First-principles data

Within ωB97X-D3(BJ), gaseous ZrMeF2⁻ (singlet, anion of: difluoro(methyl)zirconium) is found to have a net Hirshfeld charge on the Zr atom of 0.07 e, a Hirshfeld (stockholder) charge of the coordinated methyl group of -0.38 e and a per-atom F Hirshfeld charge of -0.35 e.